DFT results

AgNa2As (Cmcm), (0 0 1) facet / r²SCAN+rVV10 / surface energy σ: 0.69 J/m²
Al2Cu3Ba (Cmcm) / r2SCAN / volume: 18.7 Å^3/atom
MnAlB (Cmcm) / r2SCAN / mass density: 4.89 g/cm3 / energy relative to the most stable decomposition products: 32 meV per atom / atomisation energy per atom: 4.64 eV atom⁻¹ / electronic density of states at the Fermi level N(EF): 0.26 per eV per atom
GaCu2BTe4 (I-4), H_i defect / the study of a defect (r²SCAN+rVV10, against HSE06's band edges) / energy of formation of the defect with the Fermi energy at the gap centre, in the growth limit that favours it: 0.87 eV
Bi2Ca5SrBaSiO6 (Cmcm) / PBEsol / volume: 20.7 Å^3/atom
MgLi2C3 (P-4n2) / r²SCAN+rVV10 / E_f: -0.01 eV atom⁻¹
AlGaSb2 (I-42d) / evGW0 / calculated electronic band gap: 1.61 eV
IrP3O9 (P-6c2) / r²SCAN+rVV10 / E_f: -1.93 eV atom⁻¹
PbCs2Te2 (P-1) / r2SCAN / volume: 53.9 Å^3/atom
brizziite (NaSbO3) / HSE06 / calculated minimum direct band gap: 4.56 eV / calculated band gap including spin-orbit coupling: 4.40 eV; vs experimental value: band gap 3.6 eV (ilmenite)
Hg4Ti3B4 (P-3m1) / r2SCAN / E_f: -0.58 eV atom⁻¹
Bi2Al2Ti8KN3 (P4/mmm) / r2SCAN (remark: the magnetic order is undecided) / largest local moment: 0.17 μB / volume magnetization μ0M: 0.06 T / absolute value of the spin polarization at EF: 37 % / min(E_non-FM) − EFM: 0.0 meV per magnetic atom
ZnPt3Si5 (C2/c) / r2SCAN / incompressibility: 164 GPa
AlIn2LiSb2Te2 (P-4m2) / r²SCAN+rVV10 / E_f: -0.47 eV atom⁻¹
Mg4SrTe5 (P2_13) / r²SCAN+rVV10, with faces that a learned potential relaxed and DFT didn't / E_f (5 nm NP, from slabs relaxed by MLIP, not DFT): -1.040 eV atom⁻¹
Mn5FeCr6N12 (P4mm), neutral N vacancy / r2SCAN / change in total cell magnetization due to one vacancy: 0.41 μB